DFT results

Compound  Symmetry  Functional  Result
C16H12BF4FeNO2  P-1  r2SCAN+rVV10  minimum H–C interatomic distance 1.08 angstrom; minimum C–O interatomic distance 1.15 angstrom; minimum N–C interatomic distance 1.34 angstrom; NN C–C separation 1.37 angstrom; minimum B–F interatomic distance 1.40 angstrom; minimum Fe–C interatomic distance 1.74 angstrom
KNpS3  Pm-3m  r2SCAN+rVV10  minimum Np–S interatomic distance 2.58 angstrom; minimum K–S interatomic distance 3.64 angstrom
K4La3AcSe8  R-3m  r2SCAN+rVV10  minimum La–Se interatomic distance 3.03 angstrom; minimum Ac–Se interatomic distance 3.10 angstrom; minimum K–Se interatomic distance 3.30 angstrom
Rb2U3Se8  C2/m  r2SCAN+rVV10  minimum U–Se interatomic distance 2.72 angstrom; minimum Rb–Se interatomic distance 3.37 angstrom